crystal & system & functional & remark & ΔE_r (each adsorbed species calculated separately) [eV] \\
\hline
AlH(CH3)2I(ads) → Al(CH3)2I(ads) + H(ads) on Al/Cu-terminated η2-CuAl(001) in the b < c < a axis setting & - & r2SCAN+rVV10//rev-vdW-DF2 & this method puts whole depositions too far uphill & -0.06 \\
reaction Ru(EtCp)(dmpd)* + O* → Ru(EtCp)* + CH3C(CH2)CHC(CH3)CH2O* on Ru(10-11) & dmpd: 2,4-dimethylpentadienyl & RPBE//rev-vdW-DF2 & this method puts whole depositions too far uphill & -1.90 \\
the reaction AlH(Cp)* → Al(Cp)* + H* on Al-terminated D023-ZrAl3(110) & - & optB88-vdW//rev-vdW-DF2 & this method puts whole depositions too far uphill & 0.09 \\
*SiF3N(CH3)2 → *SiF2N(CH3)2 + *F on Mo5Si3(110) (Si-terminated) & - & RPBE//rev-vdW-DF2 & not checked against measurements & -0.04 \\